Calculated properties

compound & symmetry & method & remark & E_mix (ref. Sr2Nb2O7 and Sr2Sb2O7, both Cmc21) [meV per atom] \\
\hline
Sr4Nb3SbO14 & Cm & SevenNet-l3i5 (machine-learned potential) & doubtful: the cell and its end members may not have kept one structure & -5.233 \\